SevenNet-0 (machine-learned potential) predicts that Ba2SrMgO in P4/mmm (remark: doubtful: the cell and its end members may not have kept one structure) has a mixing enthalpy with respect to Pm-3m Ba3MgO and Pm-3m Sr3MgO of -3.711 meV per atom.